Calculated properties

At the RPBE//rev-vdW-DF2 level, the reaction AlH3(N(CH3)3)* → AlH2(N(CH3)3)* + H* on Al-terminated RuAl(100) precovered with 13.0 F per nm² (1.07 nm² cell) (remark: the layer rearranges into a higher form than its reference, and a lower one may exist; an adsorbed state may be short-lived; the surface itself rearranges; no saddle, as the path falls straight to the products; the top lies below the separated reactants or products) shows a peak energy of the proposed reaction pathway with respect to the adsorbed reactant of -0.16 eV. According to optB88-vdW//rev-vdW-DF2, cleavage of MoO2Cl2* into MoOCl2* + O* on a Mo3Si(110) slab terminated by Si and pre-covered by 7.4 CH3 per nm² (simulation cell of 1.35 nm² in the surface plane) (remark: the same calculation in rev-vdW-DF2 missed its lab check on clean surfaces' barriers; the surface itself rearranges; the layer rearranges into a higher form than its reference, and a lower one may exist; the layer has a lower arrangement that the search missed; the barrier may be far too high, as the path may not begin at the reactant's lowest pose; the barrier may be far too high, as the top wasn't joined to the reactant; no saddle, as the path falls straight to the products) has a peak energy of the proposed reaction pathway with respect to the adsorbed reactant of 0.81 eV. At the r2SCAN+rVV10//rev-vdW-DF2 level, SiBrI* → SiI* + Br* on the Mo/Si-terminated (110) surface of tetragonal MoSi2 (remark: the same calculation in rev-vdW-DF2 missed its lab check; no saddle, as the path falls straight to the products; the top lies below the separated reactants or products) shows a peak energy of the proposed reaction pathway with respect to the adsorbed reactant of -0.04 eV. At the optB88-vdW//rev-vdW-DF2 level, CH3C(a) → CH3(a) + C(a), Ti5Si3(0001), Si/Ti termination (remark: the same calculation in rev-vdW-DF2 missed its lab check; the program warned about an electronic state; the barrier may be far too high, as the top wasn't joined to the reactant; no saddle, as the path falls straight to the products) shows a peak energy of the proposed reaction pathway with respect to the adsorbed reactant of 0.98 eV. According to rev-vdW-DF2, the reaction IrCp(CO)2* → Ir(CO)2* + (Cp)* on Ir(211) precovered with 7.7 O per nm² (simulation cell of 1.82 nm² in the surface plane) (remark: this method missed its lab check on clean surfaces' barriers; an adsorbed state may be short-lived; the barrier may be too high, as the path starts above the reactants' lowest state; no saddle was found on the path) has a peak energy of the proposed reaction pathway with respect to the adsorbed reactant of 0.32 eV. According to RPBE//rev-vdW-DF2, Si2H6(ads) → 2 SiH3(ads) on CoSi2(111) (Si-terminated) with a preadsorbed Cl coverage of 9.9 nm⁻² (simulation cell of 1.12 nm² in the surface plane) (remark: the surface itself rearranges; the layer has a lower arrangement that the search missed; the layer rearranges into a higher form than its reference, and a lower one may exist; may include a further rebuilding of the surface; no saddle, and the path may rise further; the reactant is unbound in this method, so this means little) has a peak energy of the proposed reaction pathway with respect to the adsorbed reactant of 4.89 eV. According to optB88-vdW//rev-vdW-DF2, the reaction Ni(CO)4* → Ni(CO)3* + CO* on Si-terminated NiSi2(111) precovered with 7.8 Cl per nm² (1.15 nm² cell) (remark: the same calculation in rev-vdW-DF2 missed its lab check on clean surfaces' barriers; no saddle was found on the path) has a peak energy of the proposed reaction pathway with respect to the adsorbed reactant of 1.23 eV, an E_max(proposed path) − E(gas-phase reactant) of 0.81 eV and an E_top − E_top(clean surface) for the proposed reaction path, both vs. gas phase of 0.80 eV. According to rev-vdW-DF2, the reaction H2O2* → 2 OH* on Mo(110) precovered with 12.5 CO per nm² (1.12 nm² cell) (remark: this method missed its lab check on clean surfaces' barriers; no saddle was found on the path) has a peak energy of the proposed reaction pathway with respect to the adsorbed reactant of 0.00 eV and a peak energy of the proposed pathway relative to the adsorbed products at infinite separation of 4.84 eV. According to rev-vdW-DF2, the fragmentation of surface-bound Ru(CO)4 into surface-bound Ru(CO)3 and CO on the (0001) face of ruthenium initially covered by 3.9 CO/nm² (simulation cell of 1.02 nm² in the surface plane) (remark: this method missed its lab check on clean surfaces' barriers; a ligand is bound by another atom than usual; an adsorbed state may be short-lived; the barrier may be far too high, as the top wasn't joined to the reactant; no saddle, as the path falls straight to the products) has a peak energy of the proposed reaction pathway with respect to the adsorbed reactant of 0.35 eV. At the rev-vdW-DF2 level, the reaction Si2H6* → SiH3SiH2* + H* on Si-terminated TaSi2(10-12) precovered with 7.9 CH3O per nm² (1.53 nm² cell) (remark: this method missed its lab check on clean surfaces' barriers; the surface itself rearranges; the layer rearranges into a lower form than its reference; an adsorbed state may be short-lived; it may split as it lands; the layer has a lower arrangement that the search missed; counts from the reactant's rearranged layer; the top may be too high, as its layer is in a higher form than the reactant's; the search may have missed a lower arrangement of the layer; may include a further rebuilding of the surface; the barrier may be far too high, as the top wasn't joined to the reactant; no saddle, as the path falls straight to the products) shows a peak energy of the proposed reaction pathway with respect to the adsorbed reactant of 0.68 eV. At the RPBE//rev-vdW-DF2 level, the reaction SiH2I2* → SiH2I* + I* on Si-terminated C54-TiSi2(111) precovered with 3.9 (Cp) per nm² (1.82 nm² cell) (remark: an adsorbed state may be short-lived; it may split as it lands; the layer has a lower arrangement that the search missed; the barrier may be far too high, as the top wasn't joined to the reactant; no saddle, as the path falls straight to the products; the reactant is unbound in this method, so this means little) shows a peak energy of the proposed reaction pathway with respect to the adsorbed reactant of 1.98 eV. According to r2SCAN+rVV10//rev-vdW-DF2, O loss from adsorbed O3 to give O2* and O* on Rh(211) after preadsorption of 1.7 C5H5 per nm² (simulation cell of 1.78 nm² in the surface plane) (remark: the same calculation in rev-vdW-DF2 missed its lab check on clean surfaces' barriers; an adsorbed state may be short-lived; it may split as it lands; the search may have missed a lower arrangement of the layer; no saddle was found on the path; the slab's lower magnetic state isn't used) has a peak energy of the proposed reaction pathway with respect to the adsorbed reactant of 0.00 eV.